{"compound": "ZrAuZn2", "space_group": "Fm-3m", "system": "(110) surface, 4.5 Å film", "method": "HSE", "WF [eV]": 3.92}
{"compound": "ScNi2Ge2", "space_group": "I4/mmm", "system": "(100) surface, 5.8 Å film", "method": "HSE", "WF [eV]": 4.30}
{"compound": "ordered HfS1.6Se0.4", "system": "neutral Hf vacancy (next to 4 S and 2 Se) in a sheet, 30-atom supercell", "method": "HSE", "remark": "doubtful: the cell, or its vacuum, may be too small for this result", "WF [eV]": 6.97}
{"compound": "Ti6GeSi2", "space_group": "P-62m", "system": "(10-10) surface, 11.9 Å film", "method": "r²SCAN", "WF [eV]": 3.99}
{"compound": "Mg3VRh4", "space_group": "R-3m", "system": "(10-10) surface, 6.2 Å film", "method": "GGA-PBEsol", "WF [eV]": 4.11}
{"compound": "rock-salt indium arsenide", "space_group": "Fm-3m, No. 225", "system": "(110) surface, slab thickness = 12.0 Å", "method": "GGA-PBEsol", "WF [eV]": 4.71, "experiment": "InAs (F-43m): work function 4.9 eV (single crystal, (110) face, n-type)"}
{"compound": "Sc6ZnTe2", "space_group": "P-62m, No. 189", "system": "(10-10) surface, slab thickness = 13.3 Å", "method": "GGA-PBEsol", "WF [eV]": 3.52}
{"compound": "ScRhGe", "space_group": "Pnma, No. 62", "system": "(010) surface, slab thickness = 4.1 Å", "method": "GGA-PBEsol", "WF [eV]": 4.10}
{"compound": "La3Co2Ni4", "space_group": "C2/m, No. 12", "system": "(010) surface, slab thickness = 5.9 Å", "method": "r²SCAN", "WF [eV]": 3.18}
{"compound": "TaCu5", "space_group": "P4/mmm", "system": "(101) surface, 7.8 Å film", "method": "HSE", "WF [eV]": 4.39}
{"compound": "La3Cu2Sn2", "space_group": "Immm", "system": "(100) surface, 4.4 Å film", "method": "HSE", "WF [eV]": 2.76}
{"compound": "HfZr2Cu", "space_group": "P4/mmm", "system": "(110) surface, 11.1 Å film", "method": "HSE", "WF [eV]": 3.80}
{"compound": "NaNiO2", "space_group": "Pmmn", "system": "(010) surface, 4.5 Å film", "method": "optB88-vdW", "WF [eV]": 3.95}
{"compound": "BaLaAu4", "space_group": "P6/mmm, No. 191", "system": "(11-20) surface, slab thickness = 4.8 Å", "method": "GGA-PBEsol", "WF [eV]": 3.99}
{"compound": "TiPd7", "space_group": "I4/mmm, No. 139", "system": "(100) surface, slab thickness = 7.7 Å", "method": "GGA-PBEsol", "WF [eV]": 4.93}
{"compound": "NbRh3", "space_group": "Pm-3m", "system": "(111) surface, 8.9 Å film", "method": "r2SCAN+SOC", "WF [eV]": 4.93}
{"compound": "Fe3Al2", "space_group": "Fdd2, No. 43", "system": "(100) surface, slab thickness = 6.4 Å", "method": "r²SCAN", "remark": "doubtful: the cells may differ in a second way, such as a distortion that only some of them made, so their differences needn't come from the stated change", "WF [eV]": 4.72}
{"compound": "AuAl8", "space_group": "I4/mmm, No. 139", "system": "(001) surface, slab thickness = 8.0 Å", "method": "r2SCAN+rVV10", "WF [eV]": 4.53}
{"compound": "MgScZrIr", "space_group": "F-43m", "system": "(110) surface, 9.4 Å film", "method": "HSE", "WF [eV]": 3.91}
{"compound": "Zr2TaGe6", "space_group": "C222", "system": "(001) surface, 13.9 Å film", "method": "HSE", "WF [eV]": 3.65}
{"compound": "Hf3Se", "space_group": "I-4, No. 82", "system": "(110) surface, slab thickness = 15.3 Å", "method": "r²SCAN", "WF [eV]": 3.26}
{"compound": "NiAl2", "system": "(100) slab, ~8 Å slab cut parallel to {100} of the tetragonal parent structure, with Si occupying the outermost Al sites", "method": "HSE", "WF [eV]": 4.65}
{"compound": "Hf2Ti3Ge4", "space_group": "P21/c, No. 14", "system": "(010) surface, slab thickness = 6.8 Å", "method": "HISS", "WF [eV]": 3.29}
{"compound": "hcp tin", "system": "(11-20) surface, slab thickness = 8.4 Å", "method": "GGA-PBEsol", "WF [eV]": 4.06, "experiment": "Sn (phase not stated): work function 4.42 eV (polycrystal, less well substantiated, contact potential difference)"}